second transition state (TS2) on the pathway in which HF$_{2}$⁻ attacks MoO$_{2}$(OH)-OMoO$_{2}$OH (a cluster representing MoO$_{3}$) in water and breaks its Mo–O bond, 3 further explicit waters, etchant at 1 mol/L, a path on which the metal first binds the new group; at this point: Mo-F forms and H transfer by B3LYP-D4/C-PCM => internuclear distance of the scissile Mo–O bond to the leaving group 1.885 Å, imaginary frequency (absolute value) 46 cm^-1, bond-forming Mo–F distance 3.273 Å, bond angle between the attacking and departing groups 92 °
anatase TiO$_{2}$ [I4$_{1}$/amd], vacancy–Al complex (V$_{\mathrm{O}}$–Al$_{\mathrm{Ti}}$), charge +1, atom: Ti with 5 O at 1.84 to 1.94 Å, 2.1 Å from the defect by PBEsol ΔSCF on r²SCAN geometries (remark: such values missed their lab check, which had only other elements; HSE06 may give another structure) => ΔBE(Ti 2p) vs. defect-free bulk -0.22 eV
isolated neutral Na–Rb atom pair, most stable electronic state found, E = 0 for the dissociated atoms by scalar-relativistic Hartree-Fock (remark: not checked against measurements) => E$_{int}$ at R = 3 Å 0.416 eV
dissociative ionization of gas-phase CHFBr by electron impact to give CFBr⁺ + H + 2e⁻ by B2GP-PLYP-D3(BJ)//ωB97X-D3(BJ) (remark: not checked against measurements) => thermochemical onset at 0 K 13.00 eV
Ca-doped monoclinic HfO$_{2}$ (P21/c) with Ca on 3.12% of cation sites and charge-compensating vacancies on 1.56% of O sites, coherent with the (111) plane of the polar phase at +3% biaxial strain, in its own most stable orientation, one SQS supercell (Hf$_{31}$CaO$_{63}$) by HSE06 on r²SCAN+rVV10 geometries (remark: not checked against measurements) => energy relative to the polar orthorhombic Pca2_1 film -39.0 meV per formula unit
hydroxylated m-ZrO$_{2}$(-111) with 4.5 × 10¹⁴ bridging OH/cm², reaction O-H* + Hf(NMe2)4 → O-Hf(NMe2)3* + HNMe2 (Hf(NMe2)4 = tetrakis(dimethylamido)hafnium) at a full inhibitor layer of ethanol (bound by EtOH + OH* → C2H5O* + H2O; 4.5 per nm²), less one molecule per cell,, 1.33 nm² surface unit cell, gas-phase pressure of 10 Pa by transition-state theory on HSE06-D3(BJ)//r²SCAN+rVV10 (remark: not checked against measurements; with estimated vibrations) => Arrhenius E$_{a}$ of the reaction from the adsorbed state at 250 °C 0.12 eV, log10 of the first-order rate constant for reaction of the adsorbed species, in s⁻¹, at 250 °C 12.0, log10 of the reverse rate constant in s⁻¹ at 250 °C 7.1, log10 of the fraction of impinging molecules that react at 250 °C 0.0
Si(100)-(2×1) passivated with one F per dimer atom (two per dimer), etch step (*Ge)SiF3 → *GeF + SiF2(g) (SiF2 leaving; once the site has reacted with 2 F2; Ge in place of three of the site's Si neighbours), surface unit cell of 1.18 nm² by r²SCAN+rVV10 => ΔZPE of reaction with the products at infinite separation -0.10 eV
polar orthorhombic Hf$_{0.5}$Zr$_{0.5}$O$_{2}$ (space group 29) with cation-site Cd at 3.12% and compensating O vacancies on 1.56% of the O sublattice, fully relaxed Zr$_{16}$Hf$_{15}$CdO$_{63}$ supercell, one special quasi-random structure by r²SCAN+rVV10 => crystal density 8.111 g/cm³, effective polar-mode frequency 306 cm^-1
alpha-As$_{2}$Te$_{3}$, W substitutional on As (W$_{\mathrm{As}}$), 4i lattice site, nearest-neighbour shell of 6 Te atoms, mean separation 2.87 Å by r²SCAN+rVV10 with HSE06 band edges (remark: a charge may not be stable; this method missed its lab check on levels) => ZPL of the conduction-band-to-defect transition (initial charge state +2) 0.58 eV, lattice reorganization energy λ (e⁻ capture, initial q = +2) 0.11 eV, average phonon energy ⟨ħω⟩ for electron trapping at a defect of charge +2 13 meV, lower limit on the Huang–Rhys factor for electron capture by a center of charge +2 8.4, classical barrier for electron capture by multiphonon emission at a center of charge +2 0.48 eV, PL band width W(300 K) for electron capture by the +2 state 0.18 eV
amorphous HfO$_{2}$ film with W(110) top and bottom electrodes and 6.2 × 10¹⁴ cm⁻² of extra oxygen, O atom (bonded to 3 W at 2.09 to 2.15 Å and 1 Hf at 2.25 Å; 1.4 Å outside the electrode's outer plane) in a stack by LAK ΔSCF on r²SCAN geometries (remark: atoms' shifts narrowly missed their lab check; one small model of the interface; the stack has a lower, rebuilt form; the oxide's binding energies are probably too high) => XPS binding energy of O 1s with respect to the Fermi level, calibrated to a single experimental line 531.13 eV
bond scission in Ta(NH$_{3}$)F$_{2}$* to give TaF$_{2}$* and NH$_{3}$* on the N-terminated ε-TaN(10-11) slab by rev-vdW-DF2 (remark: the barrier may be too low, as DFT didn't follow the whole path) => Ta-N bond length in the transition state (breaking bond) 2.90 Å, TS imaginary mode frequency with a frozen slab (absolute value) 84 cm^-1, net atomic Bader charges summed over the adsorbate in the transition state 0.43 e, ΔZPE‡ (forward) -0.02 eV
monoclinic Al$_{7}$BN$_{8}$ [Cm], Mg substitutional on Al (Mg$_{\mathrm{Al}}$), atomically ordered alloy, substitution at the 4b Wyckoff site, 4 neighbouring N atoms, average site–N distance 1.90 Å by r2SCAN meta-GGA => nearest-neighbour Mg–N distance, charge state +2 1.91 Å, Mg off-site displacement, q = +2 0.28 Å
reaction cyclo[C(CH2CH3)CH2CH2CHCH]* → EtCpH* + H* on Si-terminated NiSi2(111), EtCpH: 1-ethylcyclopentadiene by optB88-vdW//rev-vdW-DF2 (remark: the same calculation in rev-vdW-DF2 missed its lab check; the barrier may be too low, as DFT didn't follow the whole path) => activation barrier relative to the adsorbed reactant 1.20 eV
tetragonal Sc$_{2}$Au$_{2}$Sn [P4/mbm], at the r2SCAN equilibrium geometry by LAK => (ρ₀λ)_a, constant mean free path 43.5 ×10⁻¹⁶ Ω m², (ρ₀λ)_c, constant mean free path 8.75 ×10⁻¹⁶ Ω m², ρ·λ (constant-MFP model, with ρ taken as 3/Tr σ) 18.7 ×10⁻¹⁶ Ω m²
gaseous Zr(OtBu)4, name: tetrakis(tert-butoxo)zirconium by ωB97X-D3(BJ) => Zr–O distance (center to ligand) 1.930 Å, smallest ∠(O–Zr–O) 109 °, largest oxygen–zirconium–oxygen bond angle 110 °
the gas-phase ion-pair formation e⁻ + AlCl2(PH3) → AlCl2⁻ + PH3⁺ + e⁻ by CCSD(T)//ωB97X-D3(BJ) (remark: not checked against measurements) => thermochemical onset at 0 K 7.98 eV
zinc blende GaN with Be on 6.25% of the cation sites and compensating vacancies on 2.08% of the N sites, stress-free, one quasi-random Ga45Be3N47 cell by r²SCAN+rVV10 (remark: not checked against measurements) => total energy difference with respect to the wurtzite phase -4.0 meV per formula unit
an extra Ni atom in hydrogenated amorphous silicon carbonitride (SiCN:H) with 39% H, charge 0, mean over cells' lowest sites by r2SCAN meta-GGA (remark: the glass is a bond-switching model) => QTAIM charge of Ni -0.09 e, N↑ − N↓ 0 Bohr magnetons
HfO$_{2}$ in the monoclinic P21/c phase, Ta substituting on 12.5% of cation sites and N on 6.25% of anion sites, fully relaxed Hf$_{28}$Ta$_{4}$O$_{60}$N$_{4}$ supercell, one special quasi-random structure by DFT-LDA (remark: not checked against measurements) => pseudocubic short-axis length 5.037 Å, intermediate pseudocubic lattice parameter 5.116 Å, longest pseudocubic lattice parameter 5.219 Å
the aqueous oxidation of the Si-H bond of SiH2F-H by H2O2, 3 further explicit waters, etchant at 1 mol/L, multistep oxidation by ωB97M-V/SMD//B3LYP-D4 (remark: this method missed its lab check; no saddle was found, so a constrained structure stands in for it; in ωB97M-V/SMD it lies below a neighboring minimum, so is no barrier from that side) => relative Gibbs energy of TS1 (Si-O formation, 25 °C, separated reactants taken as zero) 22.1 kJ/mol
Pca2₁ ZrO$_{2}$ with Y on 9.38% and V on 9.38% of the cation sites, fully relaxed Zr$_{26}$Y$_{3}$V$_{3}$O$_{64}$ supercell, one special quasi-random structure by r2SCAN meta-GGA (remark: not checked against measurements; the polar phase is strongly distorted) => cell length a 5.356 Å, b-axis length 5.071 Å, c-axis lattice parameter 5.115 Å
product complex (PC) for the ligand exchange TaI$_{5}$(g) + Zn(C$_{2}$H$_{5}$)$_{2}$(g) → Ta(C$_{2}$H$_{5}$)I$_{4}$(g) + Zn(C$_{2}$H$_{5}$)I(g), singlet state by ωB97X-D3(BJ) => entropy minus the summed entropies of the isolated reactants, all at 1 bar and 298 K -172.4 J/(mol K), d(Ta–H) of the additional bond between the reactants 2.48 Å, Ta-H MBO (additional reactant–reactant bond) 0.12, I–Zn bond length for the shorter additional bond between the two reactants 2.69 Å, I-Zn Mayer bond index for the shorter of the additional bonds between the reactant fragments 0.42, length of the longer additional bond between the reactants (I-Zn) 2.71 Å
dissociation of adsorbed Si$_{2}$H$_{6}$ into adsorbed SiH$_{3}$SiH$_{2}$ and H on Cl-precovered Rh(111) (4.0 Cl atoms per nm²), 1.01 nm² surface supercell by harmonic transition-state theory on optB88-vdW//rev-vdW-DF2 (remark: the same calculation in rev-vdW-DF2 missed its lab check on clean surfaces' barriers; any barrier to entering the layer is left out; the saddle is mainly another motion than the bond's breaking) => log10 of the reactive sticking probability at 300 °C, assuming no blocking by the layer 0.0
reaction Ni(CH2CHCH)(Cp)* → Ni(Cp)* + CH2CHCH* on Ni-terminated δ-Ni2Si(100) (axes b < a < c) by rev-vdW-DF2 => Ni-C bond length in the transition state (breaking bond) 2.66 Å, TS imaginary mode frequency with a frozen slab (absolute value) 112 cm^-1, net atomic Bader charges summed over the adsorbate in the transition state -0.80 e, ΔZPE‡ (forward) -0.04 eV